Q: What does r2SCAN meta-GGA give for CrZrCN [R3m] (remark: not the ground state)?
A: The magnetization M is 0.65 Bohr magnetons per atom.

Task: estimate the r2SCAN meta-GGA result for the Co3Ni (1 0 0) surface [No. 139] (3.5 Å film).
Answer: magnetization M 1.66 Bohr magnetons per atom

Q: What does rev-vdW-DF2 give for MnNiS2Se2 [No. 8]?
A: The magnetization M is 0.40 Bohr magnetons per atom.

Q: What does HSE06 hybrid DFT give for a thin film exposing the (001) face of BiO6Pb2Ru (about 8 Å thick (on the ordered crystal's own axes)) (remark: not the ground state)?
A: The magnetization M is 0.30 Bohr magnetons per atom.

Q: What does r2SCAN meta-GGA give for ordered NpAs0.5P0.5 [No. 123]?
A: The magnetization M is 1.99 Bohr magnetons per atom.

Q: What does HSE06 hybrid DFT give for the CoNiPt2 (1 1 0) surface [No. 25] (8.6 Å film) (remark: doubtful: the cells may be in different spin or electronic states, so their differences needn't come from the stated change)?
A: The magnetization M is 1.03 Bohr magnetons per atom.

Q: What does PBEsol+SOC give for the Co3Nb2Sn (10-10) surface [No. 194] (4.3 Å film)?
A: The magnetization M is 0.30 Bohr magnetons per atom.

Task: estimate the HSE06 hybrid DFT result for Al5Co2Ir2Ni [No. 8].
Answer: magnetization M 0.24 Bohr magnetons per atom

Q: What does WC give for the Ni3PdPt2 (11-20) surface [No. 156] (4.0 Å film)?
A: The magnetization M is 0.64 Bohr magnetons per atom.

Q: What does r2SCAN+rVV10 give for the cobalt chromate (1 1 0) surface [No. 63] (8.9 Å film)?
A: The magnetization M is 0.67 Bohr magnetons per atom.

Q: What does DFT (PBEsol) give for the (101) surface of Rh2Co3 [I4/mmm] (7.7 Å film)?
A: The magnetization M is 1.22 Bohr magnetons per atom.

Task: estimate the r2SCAN meta-GGA result for an atomically thin sheet of CoCr3Te8 [No. 12] (2 layers).
Answer: magnetization M 0.68 Bohr magnetons per atom